DFT results

Formula; Symmetry; Theory; Result
orthorhombic NbRh; Pmma, #51; r²SCAN; "calculated density 10.34 g cm⁻³; decomposition energy (negative if stable) 25 meV per atom; cohesive energy 6.36 eV per atom; electronic density of states at the Fermi level N(E_F) 0.93 per eV per atom"
TlSe-type In₀.₅Ga₀.₅Se; -; r2SCAN+rVV10; "calculated density 5.63 g cm⁻³; cohesive energy 3.21 eV per atom"